With r²SCAN+rVV10, we obtain for an NbOI2-type monolayer of NbOI2 (at +2% biaxial strain, in a form with the cell's two metals shifted opposite ways, on the polar form's lattice) (remark: not checked against measurements) an energy relative to the polar phase of 9.89 meV per 8-atom cell.

Calculations on a two-dimensional NbOBr2 monolayer with the NbOI2-type lattice (at -2% strain along the metal-oxygen chain axis with the other axis held, in a form with no polar shift, on the polar form's lattice) with r²SCAN+rVV10 (remark: not checked against measurements; it has no polar well) yield an energy relative to the polar phase of 0.0 meV per 8-atom cell.

Calculations on an NbOI2-type monolayer of NbOCl2 (at +4% strain along the metal-oxygen chain axis with the other axis held, in a form with no polar shift, on the polar form's lattice) with HSE06 on r²SCAN+rVV10 geometries (remark: not checked against measurements) yield an energy relative to the polar phase of 498.91 meV per 8-atom cell.